{"compound": "one monolayer of Sn2STe in the SnS structure type, oriented with Sn,S above and Sn,Te below", "system": "uniform polarization reversal at fixed lattice, s is the path length over all atoms", "method": "r2SCAN+rVV10", "remark": "not checked against measurements; the gap closes away from the polar form, so it's sensitive to the k-mesh", "energy at a distance of 0.16 Å along the path minus the initial energy [meV per 4-atom cell]": 20.2, "energy at a distance of 0.3 Å along the path minus the initial energy [meV per 4-atom cell]": 72.1, "energy at a distance of 0.44 Å along the path minus the initial energy [meV per 4-atom cell]": 128.2, "energy at a distance of 0.59 Å along the path minus the initial energy [meV per 4-atom cell]": 169.9, "energy at a distance of 0.75 Å along the path minus the initial energy [meV per 4-atom cell]": 183.8}